First-principles data

ScCa2TaO6 (Pmm2) by DFT-PBE => crystal density 4.930 g/cm3, avg. NN distance rNN 2.030 Å, unit-cell edge length a 3.994 Å, unit-cell edge length b 8.060 Å, c 4.207 Å, mean Ca-site bond distance (CN = 6) 2.544 Å